Simulation summary

| Crystal | Symmetry | System | Method | Remark | Result |
|---|---|---|---|---|---|
| Mo | Im-3m | substitutional Al-S pair (both on Mo sites), 108-site supercell, 3.08 Å apart, on lattice sites 2.73 Å apart, sharing no host neighbours | RPBE on rescaled r2SCAN geometries | the same calculation in r2SCAN missed its lab check on indium's pairs in Cu and Ag; may not be converged with the k-mesh | binding energy (positive if they attract) -0.116 eV |
| Ru | P63/mmc | pair of substitutional tungsten (replacing ruthenium) and interstitial oxygen atoms, 96-site supercell, 1.92 Å apart, sharing no host neighbours, O beside 3 Ru | RPBE on rescaled r2SCAN geometries | not checked against measurements; the interaction reaches far, so further shells and periodic images may matter | binding energy (positive if they attract) 0.357 eV |
| NiSi | Pnma | C–C complex, with each C sitting off-centre in its own Ni vacancy,, MnP type structure, 96-site supercell, 1.56 Å apart, on lattice sites 2.65 Å apart, sharing no host neighbours, one C beside 3 Si, one C beside 3 Si and 1 Ni | PBEsol on rescaled r2SCAN geometries | not checked against measurements; may include binding to the vacancy beside C; the interaction reaches far, so further shells and periodic images may matter | binding energy (positive if they attract) 1.348 eV |
| isolated Ti atom on suspended defect-free single-layer 2H-WSe2, strained 4% biaxially in tension | - | - | r2SCAN+rVV10 | this method missed its lab check; at its deepest site the atom has taken the place of one W, which it pushed off | binding energy (at its deepest site, against the free atom, positive if bound) 3.89 eV; energy relative to bulk Ti (at its deepest site) 0.99 eV |
| one Re atom on free-standing monolayer 1T-ZrS2 with one S vacancy in the upper face | - | - | RPBE on r2SCAN+rVV10 geometries | the same calculation in r2SCAN+rVV10 missed its lab check | binding energy (at its deepest site, against the free atom, positive if bound) 4.37 eV; energy relative to the free atom (at the transition state for passing through) -2.39 eV; energy relative to an adatom on the pristine sheet (at its deepest site) -0.51 eV; energy relative to an adatom on the pristine sheet (at the transition state for passing through) 1.46 eV |
| Cu | Fm-3m | substitutional Co-Mn pair (both on Cu sites), 108-site supercell, 2.56 Å apart, on lattice sites 2.53 Å apart, sharing 4 host neighbours, parallel moments | RPBE on rescaled r2SCAN geometries | the same calculation in r2SCAN missed its lab check on indium's pairs in Cu and Ag | binding energy (positive if they attract) 0.152 eV |
| Ir | Fm-3m | Ru-O pair (Ru on Ir's site and O off-centre on a vacant Ir site), 108-site supercell, 1.97 Å apart, on lattice sites 2.72 Å apart, sharing 2 host neighbours, O beside 2 Ir | DFT-r2SCAN | this method missed its lab check on indium's pairs in Cu and Ag; may include binding to the vacancy beside O | binding energy (positive if they attract) 0.235 eV |
| one Cl atom on a free-standing trigonal-prismatic (1H) WS2 monolayer with one missing S in each face at the closest possible spacing | - | - | HSE06-D3(BJ) on r2SCAN+rVV10 geometries | barely checked against measurements | binding energy (at its deepest site, against the free atom, positive if bound) 3.59 eV; energy relative to ½ Cl2 (at its deepest site) -2.27 eV; energy relative to an adatom on the pristine sheet (at its deepest site) -2.82 eV |
| Al | Fm-3m | complex of substitutional Mn_Al with off-centre F_Al, 108-site supercell | RPBE on rescaled r2SCAN geometries | the same calculation in r2SCAN missed its lab check on indium's pairs in Cu and Ag; may include binding to the vacancy beside F; may not be converged with the k-mesh | binding energy (of the most stable configuration found, positive if they attract) 0.061 eV |
| one F atom on free-standing graphene with a trivacancy | - | - | rev-vdW-DF2 on r2SCAN+rVV10 geometries | barely checked against measurements | binding energy (at its deepest site, against the free atom, positive if bound) 5.29 eV; energy relative to ½ F2 (at its deepest site) -4.12 eV; energy relative to an adatom on the pristine sheet (at its deepest site) -3.40 eV |
| free-standing monolayer 1H-MoS2 with a 21.8°, Mo-Mo-bonded 5-7 tilt boundary and one adsorbed Ca atom | - | - | rev-vdW-DF2 on r2SCAN+rVV10 geometries | the same calculation in r2SCAN+rVV10 missed its lab check | binding energy (at its deepest site, against the free atom, positive if bound) 4.28 eV; energy relative to an adatom on the pristine sheet (at its deepest site) -2.93 eV |
| Nb/1T-HfS2 monolayer with one upper-face S monovacancy (one Nb atom, no substrate) | - | - | RPBE on r2SCAN+rVV10 geometries | the same calculation in r2SCAN+rVV10 missed its lab check | binding energy (at its deepest site, against the free atom, positive if bound) 4.74 eV; energy relative to the free atom (at the transition state for passing through) -2.22 eV; energy relative to an adatom on the pristine sheet (at its deepest site) -0.41 eV; energy relative to an adatom on the pristine sheet (at the transition state for passing through) 2.11 eV |
| single S atom on free-standing graphene, V6 pore, 6 rim C–F terminations (one F per rim atom) | - | - | r2SCAN+rVV10 | barely checked against measurements | binding energy (at its deepest site, against the free atom, positive if bound) 1.24 eV; energy relative to an adatom on the pristine sheet (at its deepest site) -0.68 eV |
| RuAl | Pm-3m | Si-O pair (Si on Al's site and interstitial O), CsCl type structure, 108-site supercell, 4.46 Å apart, sharing no host neighbours, O beside 2 Al and 2 Ru | DFT-r2SCAN | not checked against measurements | binding energy (positive if they attract) 0.001 eV |
| single Pb atom on free-standing monolayer 1H-TaS2 with one S of the top layer substituted by O | - | - | RPBE on rev-vdW-DF2 geometries | the same calculation in r2SCAN+rVV10 missed its lab check | binding energy (at its deepest site, against the free atom, positive if bound) 2.98 eV; energy relative to the free atom (at the transition state for passing through) 2.17 eV; energy relative to an adatom on the pristine sheet (at its deepest site) 0.01 eV; energy relative to an adatom on the pristine sheet (at the transition state for passing through) 5.16 eV |
| one S atom on free-standing monolayer 1H-MoS2 with O in place of one S of the upper face | - | - | r2SCAN+rVV10 | barely checked against measurements; a lower state that displaces an atom of the sheet isn't counted | binding energy (at its deepest site, against the free atom, positive if bound) 1.99 eV; energy relative to an adatom on the pristine sheet (at its deepest site) 0.01 eV |
| one Se atom on free-standing graphene with a divacancy whose 4 rim atoms are replaced by O | - | - | HSE06-D3(BJ) on r2SCAN+rVV10 geometries | barely checked against measurements | binding energy (at its deepest site, against the free atom, positive if bound) 1.29 eV |
| Nb | Im-3m | H-O interstitial pair, 108-site supercell, 2.16 Å apart, sharing 3 host neighbours, H beside 4 Nb, O beside 6 Nb | PBEsol on rescaled r2SCAN geometries | not checked against measurements | binding energy (positive if they attract) -0.405 eV |
| Cd single atom + V_Se(top) + V_Se(bottom), nearest pair, in free-standing 1T-HfSe2 monolayer | - | - | r2SCAN+rVV10 | this method missed its lab check; the empty opening is metastable | binding energy (at its deepest site, against the free atom, positive if bound) 1.26 eV; energy relative to the free atom (at the transition state for passing through) -0.02 eV; energy relative to bulk Cd (at its deepest site) 0.07 eV; energy relative to bulk Cd (at the transition state for passing through) 1.31 eV; energy relative to an adatom on the pristine sheet (at its deepest site) -1.00 eV; energy relative to an adatom on the pristine sheet (at the transition state for passing through) 0.23 eV |
| Zr (single atom) / free-standing pristine 1L 1T-PtS2 | - | - | HSE06+rVV10 on r2SCAN+rVV10 geometries | the same calculation in r2SCAN+rVV10 missed its lab check; at its deepest site the atom has taken the place of one Pt, which it pushed off | binding energy (at its deepest site, against the free atom, positive if bound) 7.93 eV |
| single silicon atom on an unsupported h-BN monolayer missing one boron atom | - | - | RPBE-D3(0) on r2SCAN+rVV10 geometries | barely checked against measurements | binding energy (at its deepest site, against the free atom, positive if bound) 11.08 eV; energy relative to an adatom on the pristine sheet (at its deepest site) -10.42 eV |
| one Cs atom on free-standing monolayer 1T-ZrS2 with one S vacancy in the upper face | - | - | RPBE on r2SCAN+rVV10 geometries | the same calculation in r2SCAN+rVV10 missed its lab check; a site away from the opening is lower | binding energy (at its deepest site, against the free atom, positive if bound) 2.48 eV; energy relative to an adatom on the pristine sheet (at its deepest site) 0.18 eV |
| CuAl2 | I4/mcm | pair of substitutional ruthenium (replacing copper) and interstitial oxygen atoms, θ phase structure, 96-site supercell, 3.82 Å apart, sharing 1 host neighbour, O beside 4 Al | DFT-r2SCAN | not checked against measurements | binding energy (positive if they attract) 0.124 eV |
| one Cs atom on free-standing monolayer 1T-PtSe2 with one Pt vacancy | - | - | rev-vdW-DF2 on r2SCAN+rVV10 geometries | the same calculation in r2SCAN+rVV10 missed its lab check; a much deeper state that heals the lattice may be missing | binding energy (at its deepest site, against the free atom, positive if bound) 2.82 eV; energy relative to an adatom on the pristine sheet (at its deepest site) -0.87 eV |